Hf2Y2O7 pyrochlore
functional: DFT (r2SCAN)
calculated least direct gap: 3.76 eV